First-principles data

## Cu<sub>2</sub>C<sub>2</sub>N<sub>3</sub>H<sub>2</sub>Br<sub>2</sub> (C2/c)
r2SCAN results
elastic constant (C11): 26.9 GPa
elastic constant (C12): 24.0 GPa
elastic constant (C13): 25.4 GPa
elastic constant (C22): 53.7 GPa
elastic constant (C23): 17.2 GPa
elastic constant (C33): 46.1 GPa